r²SCAN gives RbIrS2 [R-3m] (on the lattice of KIrS2) a lowest optical phonon at the zone centre (negative if imaginary) of 92.85 cm⁻¹, a mean electronic relative permittivity of 8.085 and a long-wavelength refractive index (mean over directions) of 2.843. SOGGA gives Hf3TaO [Pm-3m] a formation energy of -1.08 eV per atom. AM05 gives MgZn2Te3 [No. 44] a volume of 30.0 Å³ per atom. WC gives ZnSiAs2 (zinc silicon arsenide) [No. 160] (biaxial ε_∥ = -2%, (11-20) plane) a density of states within about 0.2 eV of the Fermi level of 0.138 states/eV per atom.